Simulation summary

ThAl4C4 (space group I4/m) was studied in r²SCAN, where its formation energy equals -0.33 eV/atom. CaZn2As2 (space group P-3m1) was studied in r2SCAN+rVV10, where its formation energy equals -0.80 eV/atom. Within r²SCAN, Ga₇Ru(BF₄)₈ (space group P1, No. 1) is found to have a formation energy of -2.54 eV/atom. Within r²SCAN, Ta₂Al₄C₅ (space group R3̄m, No. 166) is found to have a formation energy of -0.35 eV/atom.